DFT results

According to DFT-r2SCAN, an O atom (bonded to 2 In and 2 Zn; 3.16 Å from the defect) at interstitial H (charge -1; as H on metal; nearest metals In at 1.9 Å, Zn at 1.9 Å, In at 2.3 Å, Ga at 3.1 Å and In at 3.3 Å) in low-density a-InGaZnO4 model with ρ = 4.75 g·cm⁻³ (remark: not checked against measurements; a learned potential made the glass; usually not the lowest form at this charge; includes a lasting rearrangement of the glass; without the cell's charged background, about 0.2 eV higher per unit of positive charge; with the core hole its sign may differ) has an initial-state O 1s binding-energy shift (relative to its element's mean in the defect-free film) of 0.34 eV and an initial-state O 1s binding-energy shift (relative to the same atom without the defect) of 0.10 eV.